Formula, Symmetry, Functional, Result
calcium copper nitride (Ca6Cu3N5), No. 105, r2SCAN meta-GGA, electron effective mass 0.70 electron masses
K2InAsCl6, R3, HSE06 hybrid DFT, computed least direct gap 1.63 eV; computed band gap with spin-orbit coupling 1.46 eV; computed least direct gap with spin-orbit coupling 1.46 eV
zinc tungsten oxide (ZnWO4), No. 14, r2SCAN meta-GGA, nearest neighbours (W–O) 1.86 Å; nearest neighbours (Zn–O) 2.01 Å
intermetallic TiPd5Ag2, No. 139, r2SCAN meta-GGA, mean Bader basin volume (Ti) 9.6 Å³; mean Bader basin volume (Pd) 16.4 Å³; mean Bader basin volume (Ag) 15.8 Å³
intermetallic CaZn6Al, No. 123, r2SCAN meta-GGA, elastic constant (C11) 97.9 GPa; elastic constant (C12) 37.6 GPa; elastic constant (C13) 53.9 GPa; elastic constant (C33) 97.5 GPa; elastic constant (C44) 23.6 GPa; elastic constant (C66) 18.4 GPa
rhodium vanadium oxide (RhV3O9), No. 15, r2SCAN meta-GGA, electron density of states mass 1.3 m_e; effective density of conduction states at 300 K 3.7e+19 per cm³; distance to the next conduction band 0.36 eV; hole mass 3.1 m_e; hole density of states mass 6.1 m_e; effective density of valence states at 300 K 3.8e+20 per cm³
Y5Ga2B8, P4/mbm, r2SCAN meta-GGA, colour CIELAB (L*) 74; colour CIELAB (a*) 0.00; colour CIELAB (b*) 3; colour CIELAB (C*) 3
intermetallic Pd3Cu4Ag, No. 139, r2SCAN meta-GGA, volume 13.5 Å³ per atom